First-principles data

At the HSE06 level, Ba4SbAsCl2 (space group P2/m, no. 10) shows a calculated band gap of 1.38 eV.
According to r2SCAN, Sr2In5Sn (space group I4mm, no. 107) has a (ρλ)_max (worst transport axis) of 23.9 ×10⁻¹⁶ Ω m².
At the r2SCAN level, Ti2Cu2AuZn2 (space group R-3m) shows a Ti 3d projected DOS at the Fermi level (states/eV per Ti atom) of 0.77, a Cu 3d projected DOS at the Fermi level (states/eV per Cu atom) of 0.094, an Au 5d projected DOS at the Fermi level (states/eV per Au atom) of 0.087 and a Zn 3d projected DOS at the Fermi level (states/eV per Zn atom) of 0.007.
According to r2SCAN, MnCoAlSi (space group Pmmm, no. 47) has an absorption cross section per unit volume of a small sphere in water from 400 to 700 nm of 15 μm²/μm³ and an absorption cross section per unit volume of a small sphere in water from 700 to 1350 nm of 7.2 μm²/μm³.
At the r2SCAN+rVV10 level, C14H24Ag2F4O4S4 (space group P-1) shows an atomic volume of 10.0 Å^3/atom.
At the r2SCAN+U+rVV10 level, CuCoBr4 (space group I-4) shows a calculated lowest direct bandgap of 0.73 eV.
At the r2SCAN level, BaIrIn6 (space group P4/mmm, no. 123) shows an ωp of 4.66 eV, an RMS Fermi velocity of 7.84 ×10⁵ m/s, a product of resistivity and mean free path of 18.4 ×10⁻¹⁶ Ω m², a ħω_p,min of 3.67 eV, a maximum plasma frequency of 5.08 eV and a figure of merit ρλ along the optimal transport axis of 15.4 ×10⁻¹⁶ Ω m².
According to r2SCAN+rVV10, C8H14N4S (space group P-1, no. 2) has a hole effective mass at 15° from the a axis of 2.7 m_0 and a hole effective mass at 2° from the b axis of 14 m_0.